Calculated properties

r2SCAN run on Lu2Si2O7 (lutetium disilicate) in P21/c, monoclinic, (010) face, 10.6 Å thick finished: ionization energy = 6.99 eV
r2SCAN+rVV10 run on Cu2GeS3 (copper germanium sulphide) in Cmc21, orthorhombic, (110) face, 11.1 Å thick finished: ionization energy = 5.27 eV
HSE06+D3 run on PtSSe in R-3m, sheet, 4 layers finished: ionization energy = 6.01 eV
HSE06 run on Zn3Mg2S2Te3 (11-20) in R3m, rhombohedral, 4.2 Å thick finished: ionization energy = 6.37 eV
r2SCAN run on OsBa2H6 (111) in Fm-3m, cubic, 9.2 Å thick finished: ionization energy = 2.61 eV
r2SCAN run on RbNiBr3 (rubidium nickel tribromide) in P63/mmc, hexagonal, (10-10) face, 18.8 Å thick (remark: not the ground state) finished: ionization energy = 5.44 eV
PBEsol run on Li2SiO3 (dilithium metasilicate) in Cmc21, orthorhombic, (110) face, 9.3 Å thick finished: ionization energy = 5.79 eV
r2SCAN run on CuAsO4 in I41md, (110) surface, 9.0 Å film finished: ionization energy = 7.80 eV
TASK run on AcOBr in P4/nmm, (101) surface, 11.1 Å film finished: ionization energy = 4.29 eV
mBEEF run on SnHf2Se6 in C2/m, monoclinic, two-dimensional crystal, 2 ML finished: ionization energy = 6.33 eV
r2SCAN run on SnGe2SeTe2 (010) in Cm, monoclinic, 8.3 Å thick finished: ionization energy = 4.58 eV
PBEsol run on ordered PbSe0.5Te0.5 (11-20) in R3m, rhombohedral, 6.5 Å thick finished: ionization energy = 4.54 eV
HSE06 run on TlCs2Sb (010) in P21/m, monoclinic, 7.1 Å thick finished: ionization energy = 2.41 eV
r2SCAN+D3(BJ) run on AgOF (010) in C2/m, monoclinic, 4.8 Å thick finished: ionization energy = 5.72 eV
N12-SX run on AlCsSe2 (110) in Ama2, orthorhombic, 8.3 Å thick finished: ionization energy = 5.46 eV
HISS run on ordered Sr0.2Ca0.8O (010) in C2/m, monoclinic, 5.1 Å thick finished: ionization energy = 4.38 eV
HSE06 run on MgZn2SSe2 in I-4m2, (100) surface, 9.9 Å film finished: ionization energy = 6.55 eV
HSE06 run on ScY5N6 (010) in C2/m, monoclinic, 15.3 Å thick finished: ionization energy = 2.91 eV
HSE12s run on TiSr2O3F2 (100) in P4/nmm, tetragonal, 5.6 Å thick finished: ionization energy = 6.66 eV
SG4 run on stannite copper cadmium germanium sulfide (100), 13.6 Å thick finished: ionization energy = 5.66 eV
r2SCAN run on In2SrP2 (11-20) in R-3m, rhombohedral, 4.1 Å thick finished: ionization energy = 3.90 eV
HISS run on PbKP (11-20) in P63mc, hexagonal, 8.3 Å thick finished: ionization energy = 3.49 eV
HSE06 run on V2Ti2O7 in P-1, (010) surface, 15.0 Å film (remark: doubtful: the cells may be in different spin or electronic states, so their differences needn't come from the stated change) finished: ionization energy = 6.63 eV
r2SCAN+D3(BJ)-ATM run on Ba4SbTe2Cl (100) in I4/mmm, tetragonal, 13.7 Å thick finished: ionization energy = 3.31 eV